Simulation summary

- clean NiAl(110), surface Ni atom (bonded to 6 Al and 4 Ni, and to Zn of the adsorbate; 0.2 Å below the adsorbate-free surface's top heavy atom; one of 2 alike) beside reacted ZnMe2 (split into CH3Zn (on Al and Ni) and CH3 (on Al and Ni)), coverage = 1.08/nm2: PBEsol ΔSCF on r²SCAN+rVV10 geometries (remark: its lab check passed, but had no case like this; other products may be lower) binding energy of the Ni 2p3/2 photoemission line (zero at the Fermi level, calibrated using one measured line) 852.74 eV, XPS chemical shift of Ni 2p3/2 from the substrate component -0.13 eV
- sublimation Ga2(dmae)2(Me)4(s) → Ga2(dmae)2(Me)4(g), molecular crystal, space group Pna21, hypothetical packing copied from the In analogue: r²SCAN-D4//rev-vdW-DF2 (remark: the same calculation in rev-vdW-DF2 missed its lab check on differences between like compounds) magnitude of the static lattice energy (vibrations neglected) 109.4 kJ/mol, enthalpy of sublimation at 298 K 104.9 kJ/mol, D4 London dispersion contribution to the sublimation energy (no vibrations) 72.2 kJ/mol
- Mg substituting for one Cu atom in the first layer of the Cu(100) surface: r²SCAN+rVV10 on rescaled rev-vdW-DF2 geometries (remark: the same calculation in rev-vdW-DF2 missed its lab check on pure metals) substitution energy of Mg for Cu relative to bulk Mg and bulk Cu -0.73 eV, segregation energy E_seg with respect to the same type of site at a depth of 5.4 Å (negative if this site is favoured) -0.79 eV
- the gas-phase dissociation BiI → Bi + I: ωB97M-V//ωB97X-D3(BJ) (remark: not checked against measurements) 0 K bond dissociation energy 2.06 eV
- butane adsorbed on α-cristobalite SiO2(101) with 4.9 single silanols per nm², adsorbed without dissociation, 0.61/nm²: r²SCAN+rVV10 (remark: this method missed its lab check) adsorption energy (negative if bound) -0.37 eV
- BCl3 on a fluorinated rutile SnO2(110) slab with 4.7 terminal and 4.7 bridging F per square nanometre, adsorbed without dissociation, 0.78/nm²: RPBE-D3//r²SCAN+rVV10 (remark: not checked against measurements; depends on the slab's thickness; at best metastable, as a reacted form is lower in r2SCAN+rVV10) adsorption energy (negative if bound) -0.28 eV
- clean NiSi(010) surface (indexed in Pnma with b as the shortest axis), surface Ni atom (bonded to 5 Si, and to Ta of the adsorbate; 0.2 Å below the adsorbate-free surface's top heavy atom) beside reacted TaCl5 (split into Cl3Ta (on Ni and Si) and 2 × Cl (on Si)), coverage = 0.89/nm2: r²SCAN+rVV10 (remark: the thin slab distorts; the surface is metastable, as it has a lower form; other products may be lower) minimum Ni–Si bond length 2.27 Å, maximum bond distance r_max(Ni–Si) 2.55 Å, Ni–Ta bond length to the adsorbate 2.51 Å
- hydroxyl-covered (0001) face of alpha-Al2O3 bearing 15.3 bridged OH groups per square nanometre, C atom (in C3H8HfN; bonded to 2 H, N and C) of the adsorbed product of the step O-H* + (O)2Hf(NEtMe)2* → (O)3Hf(NEtMe)* + HNEtMe (earlier: Hf(NEtMe)4 binds at O-H and loses NEtMe as HNEtMe, then the grafted group loses NEtMe as HNEtMe to another O-H), coverage = 0.73/nm2: HSE06 ΔSCF on r²SCAN+rVV10 geometries (remark: its lab check passed, but had no case like this; the product may have lower forms) BE(C 1s) relative to E_vac of the surface prior to adsorption (single-line experimental calibration) 289.87 eV
- InP, boron interstitial defect, defects of charge +1 at 1×10²⁰ cm⁻³, 300 K, single-mode relaxation time approximation, no scattering by free electrons or holes: r²SCAN + T-matrix and Boltzmann transport (remark: this method missed its lab check on dopants that give free carriers; the defect's scattering is probably a little low) upper cutoff frequency for 50% of the cumulative phonon thermal conductivity 0.89 THz, phonon mean free path at 50% cumulative thermal conductivity 500 nm
- InGaZnO4 in the amorphous state, O atom (bonded to 2 Ga and 1 Zn; 2.79 Å from the defect) at an O vacancy holding one H (charge +1; as H on metal; the missing O was bonded to 3 In and 1 Ga; nearest metals In at 2.1 Å, In at 2.2 Å, Ga at 2.3 Å, In at 2.3 Å and Ga at 3.3 Å): LAK on r²SCAN geometries (remark: such values missed their lab check; a learned potential made the glass) ¹⁷O quadrupole coupling constant (C_Q) 5.12 MHz
- Ge(110) with a monolayer of H (one on each outermost Ge atom), etch step (*Ge)(*GeH)2GeH + HF(g) + NH3(g) → (*Ge)(*GeH)2GeF + H2(g) + NH3(g) (HF replacing H, with NH3 as the proton's relay), simulation box with 1.36 nm² in-plane area: transition-state theory on HSE06-D3(BJ)//r²SCAN+rVV10 with a ωB97M-V cluster correction (remark: r2SCAN+rVV10 missed its lab check on barriers) log10 of the elementary-step rate constant in s⁻¹ from the adsorbed state at T = 25 °C -15.1, log10 of the elementary-step rate constant in s⁻¹ from the adsorbed state at T = 250 °C -3.7, log10 of the elementary-step rate constant in s⁻¹ from the adsorbed state at T = 600 °C 2.4
- wet-etch step in which aqueous HF2⁻ breaks the Si-O bond of the SiO2 cluster model Si(OSiH3)3-OH, 3 added explicit waters, c(etchant) = 1 mol/L, along the associative path: ωB97M-V/C-PCM//B3LYP-D4 (remark: this method missed its lab check) product-complex free energy at 25 °C, referenced to the free reactants 5.3 kJ/mol
- initially bare cubic TaN(100), after replacing 2.6 N per nm² by 3 F each, periodic surface cell, 0.77 nm² in area: r²SCAN+rVV10 (remark: from a provisional projection; r2SCAN+rVV10's magnetism here may be an artefact; the starting surface has a lower form) mean F-Ta ICOHP for added fluorine bonded to 2 Ta -3.44 eV, avg. F-Ta bond order from ICOBI, added F on 2 Ta 0.37
- aqueous Si(OH)3-OC2H5, before any attack on the bond shown by the dash: B3LYP-D4/C-PCM r(Si–O_leaving) 1.627 Å
- aqueous cleavage of the Si-O bond of C6H18O3Si3 (SMILES C[Si]1(C)O[Si](C)(C)[O:2][Si:1](C)(C)O1, between its mapped atoms) by acid hydrolysis with H3O⁺, 3 added explicit waters, c(etchant) = 1 mol/L, along the associative path: ωB97M-V/SMD//B3LYP-D4 (remark: this method missed its lab check; probably too high, as the hydronium must stay beside the bond) reactant complex (RC) electronic energy relative to infinitely separated reactants -50.0 kJ/mol, E_elec rel. to isolated reactants (TS1, Si-O formation/H transfer) 27.1 kJ/mol, electronic energy of adduct IM1 with respect to the separated reactants 14.8 kJ/mol, relative electronic energy of the second intermediate (adduct, separated reactants set to zero) 13.6 kJ/mol, electronic energy ΔEel of the second TS (H transfer with rupture of the Si–O bond) referenced to the infinitely separated reactants 18.1 kJ/mol, electronic energy of the product complex relative to the isolated reactants -34.3 kJ/mol
- HfF4(100) slab with one more HfF4 unit, reaction HfCl3* + F* + HCl(g) → HfCl4* + HF(g) at the added Hf atom (originally bonded to 6 F), periodic surface cell, 1.52 nm² in area: r²SCAN+rVV10 (remark: not checked against measurements; a state may be metastable) ΔE_rxn for the ligand-uptake step 0.42 eV
- CH2NH adsorbate on Ru(0001): detailed balance with unit sticking on optB88-vdW//rev-vdW-DF2 (remark: the same calculation in rev-vdW-DF2 missed its lab check on binding energies) log10 k_des(200 °C) in s⁻¹ -1.6, log10 k_des(300 °C) in s⁻¹ 1.7, log10 k_des(400 °C) in s⁻¹ 4.1
- polar o-phase (Pca21) Hf0.5Zr0.5O2 (111) layer between two grounded Cu (111) contacts, 6 cation planes in the ordered alloy film, lattice mismatch taken up by straining the fcc copper, sharp-interface monodomain model, polarization relative to the cubic fluorite parent: LDA on r²SCAN+rVV10 geometries (remark: the same calculation in r2SCAN+rVV10 missed its lab check; the electrode is strained by up to 5.7%; includes any change in the interface's bonding) Φn(P away from electrode) − Φn(P toward electrode) 0.13 eV
- (Ca, Zr)-codoped w-AlN with Ca on 8.33% and Zr on 8.33% of cation sites, (0001) film, equibiaxial strain 0%, one SQS realization, cell contents Al40Ca4Zr4N48: r²SCAN+rVV10 mean in-plane Born effective charge of N (plane normal to c) -2.65 e, average Born effective charge of N along the c axis -2.81 e
- a shorted capacitor of wurtzite AlN (0001) between Ir(110) electrodes, 8 cation planes thick, fcc Ir strained to fit the film, abrupt single-domain model: r²SCAN+rVV10 (remark: not checked against measurements) out-of-plane polarization at the film center normalized to the bulk value 99 %
- aqueous cleavage of the Si-Si bond of SiH-Si at a corner of a ten-atom cage cut from silicon and capped with H, as on a (111) face (a cluster model of silicon) by water, in neat water with 3 additional explicit waters, associative route: LC-ωPBE-D3(BJ)/SMD//B3LYP-D4 (remark: this method missed its lab check) free energy of activation ΔG_act (25 °C, max. rise from reactants or any prior minimum) 151.5 kJ/mol, log10 of the per-bond transition state theory rate in s⁻¹ at 25 °C in pure H2O -13.7
- In on N's site in free-standing monolayer h-BN: r²SCAN+rVV10 + SOC (remark: the conduction band edge is a weakly bound state; such values missed their lab check) donor ionization energy (+1/0) 3.96 eV, acceptor level (0/−1) below Ec 0.98 eV
- Se_W defect in freestanding single-layer 2H-WSe2 at +2% biaxial strain: HSE06 (remark: may be a broken-symmetry spin state; such sites, shapes and spins missed their lab check) total magnetic moment (spin only) in charge state 0 0.0 μB
- an N vacancy near the interface of Al2SiO5 on GaN(0001), 1.5 Å into the GaN from interface 1, the Ga face, (0001), of GaN against Al2SiO5, total charge +1, reaction: the N vacancy + H2 → 2 H on its cations: HISS (remark: one path at one site in one model; not checked against measurements) Ea,fwd 0.38 eV, reverse activation energy 1.87 eV, EFS − EIS -1.48 eV